Task: estimate the r2SCAN+rVV10 result for ZrCl4 adsorbed on amorphous HfO2 with 6.7 F per nm² (coverage 0.84 per nm², intact) (remark: one small patch, and a learned potential made the glass; the surface is metastable, as it has a lower form; a bond of the surface opens).
Answer: shortest Cl(adsorbate)-Hf(surface) bond length 2.78 Å, shortest Zr(adsorbate)-F(surface) bond length 2.07 Å and largest Zr-Cl bond length change, adsorbed minus free molecule 0.272 Å

Task: estimate the LC-ωPBE-D3(BJ)/SMD//B3LYP-D4 result for the aqueous cleavage of the Si-O bond of Si(OH)-O at a corner of the cage Si4O6, whose other corners bear H (a cluster model of SiO2) by F⁻ (3 extra explicit H2O, [etchant] = 1 M, associative pathway) (remark: this method missed its lab check; the change with temperature is unreliable).
Answer: log₁₀(k_TST/s⁻¹) per bond (80 °C, [etchant] = 1 M) 5.3

Q: What does PBEsol give for the 8-formula-unit anatase TiO2 cell containing 1 substitutional Ba_Ti and 2 interstitial H_i (lowest-energy configuration found, zero stress, space group P1, axes of the ideal anatase cell with a ≤ b) (remark: not checked against measurements; its symmetry isn't settled; includes local shifts around the defects)?
A: The average Ti polar off-centering along a is 0.001 Å, the average Ti polar off-centering along b is 0.034 Å, the mean polar off-centring of titanium along the c axis is 0.031 Å and the ionic polarization calculated from formal charges is 9.8 μC/cm2.

Task: estimate the r2SCAN+rVV10 result for P42/nmc tetragonal Hf0.5Zr0.5O2:(La,F), La on 6.25% of cation sites, F on 3.12% of anion sites (fully relaxed Hf15Zr15La2O62F2 supercell, one special quasi-random structure) (remark: not checked against measurements).
Answer: mean optical dielectric constant 4.84

Task: estimate the B2GP-PLYP-D3(BJ)//ωB97X-D3(BJ) result for the reaction SnCl4(PH3)(g) + e⁻ → SnCl3(PH3)(g) + Cl⁻(g) (remark: not checked against measurements).
Answer: thermochemical reaction threshold ΔE(0 K) -0.12 eV

Q: What does HSE06 give for Mn on Si's site in β-Si3N4 (P63/m) (charge -1, spin 2, about Cs symmetry, nucleus: Mn with 4 N at 1.85 to 1.93 Å, part of the defect and with the most spin) (remark: transition-metal guests' couplings missed their lab check; the orbital term is left out, and may be large)?
A: The smallest-magnitude principal value of the ⁵⁵Mn hyperfine tensor is -54.0 MHz, the ⁵⁵Mn principal hyperfine coupling constant of intermediate magnitude is -98.3 MHz, the A(⁵⁵Mn) principal value of largest magnitude is -165 MHz and the ⁵⁵Mn A_iso (core-polarisation contribution) is -224 MHz.

Task: estimate the CCSD(T)//ωB97X-D3(BJ) result for gaseous ScCl2(NHMe) (name: dichloro(methylamido)scandium) (remark: not checked against measurements).
Answer: IP_vert 9.52 eV, IP_ad 8.79 eV, vertical electron affinity 0.80 eV, EA (adiabatic) 0.99 eV and negative-ion vertical detachment energy 1.20 eV

Q: What does HSE06 on r2SCAN+rVV10 geometries give for Hf0.5Zr0.5O2:Sc (Pca2₁, 6.25% cation-site substitution, 1.56% of O sites vacant for charge balance) ((001) epitaxial film, biaxial strain of +2%, alloy modelled by one Hf15Zr15Sc2O63 SQS, spatially uniform switching where the spacer layers turn polar and the polar layers turn into spacers) (remark: not checked against measurements; the path passes a structure below both polar states; may be too low, as this method's own top may lie elsewhere)?
A: The switching barrier E_b is 10.3 meV per formula unit.

Task: estimate the r2SCAN+rVV10 result for butanethiol adsorbed on θ-TaN(0001), with a full layer of NH in the places of the next N (0.89 nm² surface unit cell) (remark: a structure isn't fully relaxed).
Answer: difference in cell dipole moment, after minus before adsorption (positive if its positive end points outward) -0.15 e Å, work function change upon adsorption 0.31 eV, adsorption-energy ZPE correction 0.03 eV and harmonic-limit adsorption entropy at 250 °C, 1 bar -173 J/(mol K)

Q: What does r2SCAN + dilute-defect thermodynamics give for Al5W (P6322, no. 182) (0.2 at% W above stoichiometry) (remark: this method missed its lab check on diffusion in compounds; a lower path may exist)?
A: The E_a = E_f + E_m for diffusion in the ab plane mediated by W antisite-vacancy pairs at 300 °C, effective value is 2.89 eV and the total effective activation energy for diffusion perpendicular to the c axis by vacancy pairs (divacancies) at 300 °C, formation plus migration is 8.22 eV.

Task: estimate the BEEF-vdW on rescaled rev-vdW-DF2 geometries result for interstitial oxygen just below the Ni/Si-terminated (111) surface of NiSi (axes b < a < c, the most weakly bound atom of an adsorbed layer of 5.2 O atoms/nm² (4 per cell), with the others left on the surface, most stable site 2.15 to 4.3 Å deep) (remark: the same calculation in rev-vdW-DF2 missed its lab check on pure metals; the layer reconstructs the surface, and other reconstructions may be lower).
Answer: energy referenced to oxygen adsorbed on the surface 2.57 eV

Q: What does ωB97M-V//PBE0-D3(BJ) give for the gas-phase reaction [ZnHCl]2 → 2 ZnHCl (remark: not checked against measurements)?
A: The heat of dissociation at 298 K is 74.4 kJ mol⁻¹, the reaction Gibbs energy, Δ_rG, at T = 298 K and p = 1 bar is 35 kJ mol⁻¹, the reaction Gibbs energy, Δ_rG, at T = 500 K and p = 1 bar is 8 kJ mol⁻¹ and the reaction Gibbs energy, Δ_rG, at T = 700 K and p = 1 bar is -19 kJ mol⁻¹.

Q: What does ωB97M-V//PBE0-D3(BJ) give for gaseous CoCl2(NMe3)?
A: The ground-state 2S+1 is 4.

Task: estimate the HSE06 at r2SCAN's lattice result for a Mg atom occupying a Si lattice site complexed with an Al atom occupying a Si lattice site in alpha-quartz silicon dioxide (P3221, no. 154) (charge -1, C1 symmetry, local vibrational mode: the only one, an asymmetric O-O-Si stretch, in a phonon gap) (remark: its lab check passed, but had no case like this; may lie within the host's longitudinal optical band).
Answer: harmonic vibrational frequency 980 1/cm

Task: estimate the r2SCAN on r2SCAN+rVV10 geometries result for intact adsorbed SnCl4 on amorphous Al2O3 surface at a coverage of 7.2 OH per nm² (surface coverage 0.90 nm⁻²) (remark: one small patch, and a learned potential made the glass; the surface is metastable, as it has a lower form).
Answer: change in the vacuum energy level from the adsorbate-free to the adsorbate-covered surface 1.04 eV

Q: What does harmonic transition-state theory on optB88-vdW//rev-vdW-DF2 give for *AlHF2 → *AlHF + *F over Mo(110) (remark: the same calculation in rev-vdW-DF2 missed its lab check on barriers)?
A: The log10 of the reverse rate coefficient in s⁻¹ per surface site at 300 °C, for unit coverages of the reacting species is 12.0 and the log10 of the reactive sticking probability at 300 °C is 0.0.

Q: What does transition-state theory on HSE06-D3(BJ)//r2SCAN+rVV10 (no better than guessing on published processes) give for the initial uptake of tricarbonyl(trimethylenemethane)ruthenium after the inhibitor bis(dimethylamino)dimethylsilane (100 Pa; a full layer wherever it stays) on Cu2O(100) at a bridging OH coverage of 5.6 nm⁻² (a proxy for the native oxide on Cu) versus methyl-modified amorphous SiO2 at Si-CH3 and OH coverages of 2.8 and 1.4 nm⁻², respectively (a proxy for SiOCH) (P_prec = 10 Pa) (remark: r2SCAN+rVV10 missed its lab check on sticking probabilities; first steps on ideal surfaces, not a film's selectivity; one patch of a glass that a learned potential made; the limits are for a further step that takes 1 s or no time; the slab may have a lower form; this approach missed its lab check on selectivity; uptake on SiOCH may be too high; uptake on oxidised Cu is rough)?
A: The lower-bound log₁₀ uptake-rate ratio, oxidised Cu/SiOCH, at 150 °C is 6.3, the lower-bound log₁₀ uptake-rate ratio, oxidised Cu/SiOCH, at 250 °C is 3.8, the lower-bound log₁₀ uptake-rate ratio, oxidised Cu/SiOCH, at 350 °C is 2.5, the log10 of the oxidized-Cu/SiOCH uptake rate ratio, upper limit, at 150 °C is 13.3, the log10 of the oxidized-Cu/SiOCH uptake rate ratio, upper limit, at 250 °C is 10.7 and the log10 of the oxidized-Cu/SiOCH uptake rate ratio, upper limit, at 350 °C is 8.9.

Task: estimate the PBEsol (partly with r2SCAN force constants) + T-matrix and Boltzmann transport result for beryllium vacancies in wurtzite beryllia (defects of charge -2, no scattering by free electrons or holes, mean over crystal directions) (remark: the same calculation in r2SCAN missed its lab check on dopants that give free carriers; the defect's scattering is probably a little low; a lower structure may have been missed; this charge state may not be the stable one).
Answer: lattice thermal conductivity at 300 K for a defect concentration of 1 × 10¹⁷ cm⁻³ 371 W m-1 K-1, phonon heat conductivity for 1 × 10¹⁸ defects per cubic centimetre at 300 K 366 W m-1 K-1, lattice thermal conductivity at 300 K for a defect concentration of 1 × 10¹⁹ cm⁻³ 330 W m-1 K-1, lattice thermal conductivity at 300 K for a defect concentration of 1 × 10²⁰ cm⁻³ 189 W m-1 K-1 and phonon heat conductivity for 1 × 10²¹ defects per cubic centimeter at 300 K 68.1 W m-1 K-1

Task: estimate the r²SCAN result for Cd-doped monoclinic Hf0.5Zr0.5O2 (P21/c) with Cd on 9.38% of cation sites and charge-compensating vacancies on 4.69% of O sites (fully relaxed Zr15Hf14Cd3O61 supercell, one special quasi-random structure).
Answer: ε_r^S (static, mean) 19.1, lowest principal static κ at fixed strain 16.8, intermediate principal value of the clamped static dielectric tensor 19.7 and highest principal component of the static clamped-strain permittivity 20.9

Q: What does HSE06 ΔSCF on r2SCAN geometries give for an O atom (neighbours Zn at 1.85 Å (which has 3 O), Ga at 1.92 Å (4 O), Zn at 2.14 Å (4 O), In at 2.41 Å (6 O); 1.92 Å from the defect) at an O vacancy (charge +2; the missing O was bonded to 1 Ga and 2 Zn; nearest metals Zn at 2.0 Å, Zn at 2.0 Å, Ga at 2.6 Å, Ga at 2.9 Å and In at 3.7 Å) in InGaZnO4 with an amorphous structure (remark: not checked against measurements; a learned potential made the glass; includes a lasting rearrangement of the glass; without the cell's charged background, about 0.2 eV higher per unit of positive charge)?
A: The E_B(O 1s) − ⟨E_B(O 1s, defect-free film)⟩ is 0.23 eV.

Task: estimate the r2SCAN-D4//ωB97X-D3(BJ) result for the gas-phase ion-pair formation e⁻ + MnI3 → MnI2⁺ + I⁻ + e⁻ (remark: not checked against measurements).
Answer: thermochemical reaction threshold ΔE(0 K) 7.32 eV

Task: estimate the r2SCAN with semicore states result for a Zn atom (bonded to 4 O at 1.90 to 1.99 Å) in amorphous indium gallium zinc oxide with an atomic ratio of In:Ga:Zn = 5:1:6 (non-defective cell, melt-quench realization 2) (remark: such values missed their lab check; a learned potential made the glass).
Answer: zinc-67 quadrupolar coupling C_Q -15.5 MHz

Task: estimate the PBE0-D3(BJ)//ωB97X-D3(BJ) result for the electron-attachment-induced fragmentation of vapor-phase NiOI into NiO⁻ and neutral I (remark: not checked against measurements; a ground state's spin is unsure).
Answer: thermochemical reaction threshold ΔE(0 K) 1.03 eV

Task: estimate the optB88-vdW//r2SCAN+rVV10 result for the reaction MoO2Cl2 → MoOCl2* + O* at a full inhibitor layer of bis(dimethylamino)dimethylsilane (bound by SiMe2(NMe2)2 → SiC6H17N2* + ½ H2; 1.9 per nm²) on clean (0001) surface of ruthenium (1.57 nm² surface unit cell) (remark: not checked against measurements; the inhibitors move aside, over an unknown barrier; the top may be a constrained point on the way into the layer).
Answer: ΔE‡ relative to the separated reactants -0.84 eV and E_TS(inhibited) − E_TS(uninhibited), each at its best site 1.63 eV